Computed values

According to DFT-r2SCAN, Ga2 Si1 Te1 in I-42d, tetragonal has a formation enthalpy of -0.20 eV/atom.
At the DFT-r2SCAN level, Ba2 Ga1 In1 O5 in Imma, orthorhombic shows a formation enthalpy of -2.47 eV/atom.
According to r²SCAN+rVV10, Bi4 Cu4 Se9 in Pnma, orthorhombic has a formation enthalpy of -0.31 eV/atom.
According to DFT-r2SCAN, Ba1 O3 Sc1 in Pm-3m, cubic has a formation enthalpy of -3.06 eV/atom.
According to DFT-r2SCAN, ordered Hf$_{0.5}$Zr$_{0.5}$Rh in Cmcm, orthorhombic has a formation enthalpy of -0.93 eV/atom.
At the DFT-r2SCAN level, Sn2Ge2O7 in C2 shows a formation enthalpy of -1.66 eV/atom.
At the DFT-r2SCAN level, Mg1 N2 Ta1 in R-3m, rhombohedral shows a formation enthalpy of -1.27 eV/atom.
At the DFT-r2SCAN level, MgTi2Al3 in Cmmm shows a formation enthalpy of -0.33 eV/atom.
At the DFT-r2SCAN level, As2 Cu3 K1 Zn1 in P2/m, monoclinic shows a formation enthalpy of -0.24 eV/atom.
At the DFT-r2SCAN level, Cr2 Fe1 Te4 in C2/m, monoclinic shows a formation enthalpy of -0.31 eV/atom.
At the DFT-r2SCAN level, Sr15BiGe16O48 in I4mm shows a formation enthalpy of -2.37 eV/atom.
At the DFT-r2SCAN level, PbZnIn2O6 in R3 shows a formation enthalpy of -1.51 eV/atom.
According to r²SCAN+rVV10, BaIn2Bi in Cmcm has a formation enthalpy of -0.58 eV/atom.
According to HSE06+D3, Ag1 F4 Li1 O4 V2 in P2/c, monoclinic has a formation enthalpy of -2.38 eV/atom.
At the HSE06+D3 level, Ge1 O6 Sr1 Te1 in P312, trigonal shows a formation enthalpy of -1.93 eV/atom.
According to HSE06+D3, Bi3 In1 S6 in R3m, rhombohedral has a formation enthalpy of -0.46 eV/atom.
According to DFT-r2SCAN, Hf2MnSi2 in P4/mbm has a formation enthalpy of -0.72 eV/atom.
According to DFT-PBEsol, CrC in Fm-3m has a formation enthalpy of 0.08 eV/atom.
At the DFT-PBEsol level, Sc2BiTe in Pbcm shows a formation enthalpy of -1.00 eV/atom.
According to DFT-HSE06, Ca3SbN in Pm-3m has a formation enthalpy of -1.16 eV/atom.
According to DFT-r2SCAN, Ga1 Li3 O5 Si1 in Pna2$_1$, orthorhombic has a formation enthalpy of -2.54 eV/atom.
At the r²SCAN+rVV10 level, Pb5Bi3 in Amm2 shows a formation enthalpy of 0.03 eV/atom.
According to DFT-r2SCAN, As1 Rh7 in Fm-3m, cubic has a formation enthalpy of -0.08 eV/atom.
At the DFT-r2SCAN level, VFeAs2 in Pbcn (no spin) shows a formation enthalpy of -0.22 eV/atom.